Computed values

formula & case & theory & remark & result \\
\hline
Pca2_1 Hf0.5Zr0.5O2 (100) slab in vacuum (6 cation layers) & polarization along c, Hf and Zr in alternating planes, 1×2 cell, clean surfaces, 2 In substituting for Hf and 1 O vacancy per 51 Å² cell, dopants in the central layers & PBEsol on r2SCAN+rVV10 geometries & not checked against measurements; the doped film is only metastable; includes a rearrangement of a face & In solution energy with bixbyite In2O3 as the In source and monoclinic HfO2 as the sink 0.745 eV per In \\
vacuum-separated ZrO2 (001) slab containing 6 cation layers and constructed from the monoclinic structure (space group P21/c) & bare 2×1 supercell of 54 Å² with 2 In substituting for Zr and 1 O vacancy, dopants in cation layer 2 from the surface & PBEsol on r2SCAN+rVV10 geometries & not checked against measurements & In solution energy with bixbyite In2O3 as the In source and monoclinic ZrO2 as the sink 0.656 eV per In; doping-induced change in the vacuum level difference (dopant-side surface minus opposite surface) -1.03 eV \\
free-standing wz-GaN(0001) (bulk space group P6_3mc, thickness of 7 cation layers) & 2×2 cell of 35 Å², terminated by 3 OH⁻ (positive face) and 3 H⁺ (negative face), with 1 Ga replaced by In in the surface cation layer at the negative face & r2SCAN on r2SCAN+rVV10 geometries & not checked against measurements & solution energy (taking up wurtzite InN and giving off wurtzite GaN) 0.560 eV per In \\